Calculated properties

The etch step CF4(g) → CF3 (on 3 Ti) + F (on 3 Ti) (CF4 breaking its C-F bond) on clean TiN(111), Ti-terminated (0.93 nm² slab cell) was studied in r²SCAN+rVV10 (remark: r2SCAN+rVV10's magnetism here may be an artefact), where its Bader charge of the reacting C atom at the transition state equals 2.46 e and its Bader charge of the reacting F atom at the transition state equals -0.73 e.